First-principles data

Calculations on CF2C(O)O adsorbed on Ir(111) with rev-vdW-DF2 yield a nearest-neighbour O_ads–Ir_surf distance of 2.11 angstrom, a nearest-neighbour C_ads–Ir_surf distance of 2.10 angstrom, an O–C bond length in the adsorbate of 1.29 angstrom, a d(C–C) in the adsorbate of 1.53 angstrom and a C–F bond length in the adsorbate of 1.36 angstrom.